At the PBEsol on r2SCAN geometries level, an added Pd atom in a-W₂C (largest-void insertion with ionic relaxation, mean of the per-site values) (remark: the same calculation in r2SCAN missed its lab check; a learned potential made the glass; the glass settled further at some sites; single hops understate the barrier to diffusion) shows a smallest single-jump activation barrier of 2.01 eV.

According to r²SCAN, an added In atom in a-NbN (largest-void insertion with ionic relaxation, mean of the per-site values) (remark: this method missed its lab check; a learned potential made the glass; other atoms move most in some hops; the glass settled further at some sites; single hops understate the barrier to diffusion) has a smallest single-jump activation barrier of 1.96 eV.

At the PBEsol on r2SCAN geometries level, an added Na atom in a-W₃₆Si₁₄N₅₀ (largest-void insertion with ionic relaxation, mean of the per-site values) (remark: the same calculation in r2SCAN missed its lab check; a learned potential made the glass; the glass settled further at some sites; single hops understate the barrier to diffusion) shows a smallest single-jump activation barrier of 2.23 eV and an E_sol(TS) of the lowest-barrier hop, ref. bulk Na of 1.23 eV.

At the RPBE on r2SCAN geometries level, an added Zn atom in a-W₄N (largest-void insertion with ionic relaxation, mean of the per-site values) (remark: the same calculation in r2SCAN missed its lab check; a learned potential made the glass; single hops understate the barrier to diffusion) shows a smallest single-jump activation barrier of 1.85 eV and an E_sol(TS) of the lowest-barrier hop, ref. bulk Zn of 2.81 eV.

According to r²SCAN, an extra Pt atom in amorphous Ta4N (relaxed from the largest voids, mean over sites) (remark: this method missed its lab check; a learned potential made the glass; single hops understate the barrier to diffusion) has a smallest single-jump activation barrier of 2.60 eV and an E_sol(TS) of the lowest-barrier hop, ref. bulk Pt of 0.83 eV.

According to RPBE on r2SCAN geometries, an extra La atom in amorphous Ir45Ta55 (relaxed from the largest voids, mean over sites) (remark: the same calculation in r2SCAN missed its lab check; a learned potential made the glass; other atoms move most in some hops; some hops end in hardly any well; single hops understate the barrier to diffusion) has a smallest single-jump activation barrier of 2.15 eV.

At the r²SCAN level, an added In atom in a-Ti₃₅Al₁₅N₅₀ (largest-void insertion with ionic relaxation, mean of the per-site values) (remark: this method missed its lab check; a learned potential made the glass; other atoms move most in some hops; single hops understate the barrier to diffusion) shows a smallest single-jump activation barrier of 1.40 eV and an E_sol(TS) of the lowest-barrier hop, ref. bulk In of 3.81 eV.

According to RPBE on r2SCAN geometries, an added Re atom in a-W₅₀Si₂₀N₃₀ (largest-void insertion with ionic relaxation, mean of the per-site values) (remark: the same calculation in r2SCAN missed its lab check; a learned potential made the glass; a lower path may be missing; single hops understate the barrier to diffusion) has a smallest single-jump activation barrier of 1.55 eV.